Computed values

## calcium gold antimonide CaAuSb (P63mc)
DFT (r2SCAN) results
ΔHf: -0.93 eV atom⁻¹

## titanium osmium antimonide Ti14OsSb (Pm-3m)
DFT (r2SCAN) results
ΔHf: -0.22 eV atom⁻¹

## FeGe2 (I4/mcm)
DFT (r2SCAN) results
net magnetization: 0.00 Bohr magnetons per atom

## BaSi3 (P21/m)
r²SCAN+rVV10 results
ħω_p (max): 4.95 eV
ratio of the largest to the intermediate principal plasma frequency: 2.5